Computed values

N1 P1 Sc2 (#166); DFT (PBEsol); ρ(300 K) 23 μΩ·cm
Sc3InAlN5 (R3m); r2SCAN+rVV10; computed bandgap energy 1.3 eV
molybdenum tungsten selenide Mo₂WSe₆ (#8), at 1 gigapascals; M06-SX; computed direct band gap 1.803 eV
cesium copper bromide Cs₄CuBr₃ (#65); BLYP+SOC; electron band mass 0.64 m_e